PBE gives BeHgS2 [R3m] a CBM effective mass of 0.14 m_0.